DFT results

At the DFT (r2SCAN) level, W4Nb2C3Si3 (space group P3m1) shows a resistivity at 300 K of 106 μΩ cm. According to hybrid DFT (HSE06), Pb2MgS2Se (space group P-3m1) has a computed smallest direct gap of 1.322 eV and a hole mass (harmonic mean over directions) of 0.247 m_e. According to MACE-MPA-0 (machine-learned potential), Zr2MoAu (space group P4/mmm) has a volume of 19 Å³/atom. At the DFT (r2SCAN) level, YSF (space group Pnma) ((001)-plane biaxial strain: -3%) shows an energy relative to the unstrained cell of 14.27 meV/atom and a mean in-plane stress, positive in tension of -3.943 GPa. At the DFT (r2SCAN) level, ordered Ge0.125Si0.875 (space group P-4m2) ((001)-plane biaxial strain: +3%) (remark: without LO-TO splitting) shows a highest zone-center phonon of 489 cm-1. At the r2SCAN+D3(BJ)-ATM level, FrTl2NbSe2S2 (space group Fmm2) shows a volume of 33 Å³/atom. At the DFT (PBEsol) level, W8Pd (space group I4/mmm) shows a lowest optical phonon at the zone centre (negative if imaginary) of 69.26 cm⁻¹. According to DFT (r2SCAN), ScGaAl2N4 (space group R3m) has a hole mass (harmonic mean over directions) of 0.744 m_e. At the hybrid DFT (HSE06) level, ZnInAl (space group P4/nmm) shows an elastic constant C33 of 98.45 GPa, an elastic constant C44 of 17.19 GPa, a Poisson's ratio (Hill average) of 0.351, a longitudinal speed of sound in a polycrystal of 3.525 km/s, a transverse speed of sound in a polycrystal of 1.687 km/s and an elastic Debye temperature of 208.7 K. At the DFT (PBEsol) level, Na2PbHgCl6 (space group R3) (-0.75% uniaxial deformation along [1-100]) shows an energy relative to the unstrained cell of 0.088 meV/atom and a uniaxial stress, positive in tension of -0.142 GPa. At the LAK level, Mg2TaO3 (space group C2/m) shows a density of states within about 0.4 eV of the Fermi level of 0.297 states/eV per atom. At the BEEF-vdW level, Pb2CdSnTe4 (space group P2/m) shows a formation energy of -0.4 eV/atom. According to DFT (r2SCAN), BaSr3Ge2Se8 (space group Pm) has a computed band gap of 1.8 eV. At the DFT (r2SCAN) level, VTlF3 (space group Pm-3m) shows a largest spin moment on one atom of 2.419 μB. At the MGGAC level, CaMg2P2O8 (space group R-3) shows a computed smallest direct gap of 6.906 eV. At the DFT (r2SCAN) level, VMnIrPt (space group Pmmm) (remark: doubtful) shows a lowest optical phonon at the zone centre (negative if imaginary) of 107.9 cm⁻¹.